Computed values

According to HSE06 with spin–orbit coupling, electrons in Sr4LaO(BO3)3 (Cm) has a maximum power factor divided by relaxation time at 300 K of 3.1 ×10¹⁰ W/(m K² s), a maximum power factor divided by relaxation time at 600 K of 8.0 ×10¹⁰ W/(m K² s) and a maximum power factor divided by relaxation time at 900 K of 13 ×10¹⁰ W/(m K² s).
According to HSE06 with spin–orbit coupling, valence-band holes in BiLaCaTe (R3m, #160) has a S (300 K, doping 1e+18 cm⁻³) of 137 uV/K, a S (300 K, doping 1e+19 cm⁻³) of 176 uV/K and a S (300 K, doping 1e+20 cm⁻³) of 71 uV/K.